Calculated properties

[r2SCAN meta-GGA] KBr2Cl (space group P213): calculated lowest direct bandgap = 2.75 eV
[r2SCAN meta-GGA] Be4NbSY2 (space group P-6m2): formation energy per atom = -0.7 eV/atom
[time-dependent LDA] LiP2Ru2Zn (space group P4mm): energy loss at the strongest EEL peak by time-dependent density functional theory = 21.3 eV
[an optimally tuned hybrid (PBE-based)] PbCl2-type barium bromide: tuned short-range Fock exchange fraction α = 46.7 %, spread Ω of the Wannier function used in the optimal tuning = 1.96 Å²
[r2SCAN+D4] (C2H6SBr)2(TeBr6) (space group P-1): formation energy ΔEcp relative to the most competing phases = 20 meV atom⁻¹
[r2SCAN+rVV10] Bi2CdLi2Mg (space group P-4m2): net spin moment = 0.0 μ_B/atom
[an optimally tuned hybrid (PBE-based)] GeKS4Y (space group P2_1): tuned short-range Fock exchange fraction α = 34.2 %, spread Ω of the Wannier function used in the optimal tuning = 2.05 Å²
[GGA-PBE] LiRbTe (space group P6_3/mmc): net spin moment = 0.0 μ_B/atom
[r2SCAN meta-GGA] CdPdF6 (space group R-3): compression modulus = 32 GPa
[GGA-PBE] lithium borohydride (space group Cc): mass density = 0.71 g/cc, formation energy ΔEcp relative to the most competing phases = 12 meV atom⁻¹, cohesive energy of the solid = 3.15 eV/atom [experimental value: LiBH4 (orthorhombic, Pnma): density 0.667 g/cm³ (polycrystal, 298 K, X-ray density from lattice parameters, synchrotron X-ray diffraction)]
[r2SCAN meta-GGA] lutetium scandate (space group Pnma): net spin moment = 0.0 μ_B/atom
[GGA-PBE] cubic cesium potassium antimonide: calculated lowest direct bandgap = 0.86 eV [experimental value: band gap 1.0 eV (cubic, AlCu2Mn type, p-type)]
[r2SCAN+rVV10] CaPd3P (space group Aea2): net spin moment = 0.0 μ_B/atom
[r2SCAN+rVV10] AgCsHgO2 (space group C2/c), no spin: calculated lowest direct bandgap = 2.28 eV
[r2SCAN meta-GGA] AgCl6Kr2Ta (space group Fm-3m): net spin moment = 0.0 μ_B/atom
[r2SCAN meta-GGA] YPt2B2C (space group I4/mmm), (110) surface: surface energy γ = 1.6 J/m²